First-principles data

| compound | symmetry | system | method | remark | result |
|---|---|---|---|---|---|
| TaNbTiCN2 | Pm | 1 + 1 superlattice | PBEsol | - | volume per atom 11.1 Å³ per atom |
| SnS2 (stannic sulfide) | - | atomically thin sheet, two layers, parallel, S over S | r2SCAN+rVV10 | - | IP 7.06 eV |
| wurtzite AlAs | P63mc | - | PBE | - | hole effective mass (harmonic mean over directions) 0.276 m_e |
| GeBi2Te4 | - | atomically thin sheet, two layers, parallel, Te over Te | HSE06@PBE | - | computed minimum direct energy gap 1.356 eV |
| Mn6AgZnCN | P4/mmm | 2 + 2 superlattice | PBEsol | - | ΔH_f -0.09 eV/atom |
| Li2VSe2 | Fmm2 | - | PBEsol | - | net spin moment 0.60 Bohr magnetons per atom |
| LiAgTa2O6 | R32 | 1 + 1 superlattice | PBE | doubtful: it includes the strain energy of another functional's geometry | ΔH_f -2.30 eV/atom |
| Al4SbAs3 | P3m1 | - | r2SCAN | - | m_e* 0.17 m_e |
| SnBiSbTe4 | - | atomically thin sheet, two layers, turned 180°, Te over Te | rVV10 | - | binding energy per unit area between the two layers 0.236 J/m² |
| Sb2SeTe2 | - | atomically thin sheet, two layers, parallel, Te over Te | PBE+D3(BJ) | - | binding energy per unit area between the two layers 0.448 J/m² |
| Cu3TeSe | P4mm | 1 + 1 superlattice | r2SCAN | - | mean density of states in a window of roughly ±0.4 eV centred on E_F 0.388 states/eV per atom |
| chalcopyrite silver aluminum ditelluride | - | - | LDA | - | ΔH_f -0.30 eV/atom |